monoclinic MnO6V2; r2SCAN+U; average QTAIM atomic volume of Mn: 9.8 Å³; average QTAIM atomic volume of V: 6.6 Å³; average QTAIM atomic volume of O: 13.1 Å³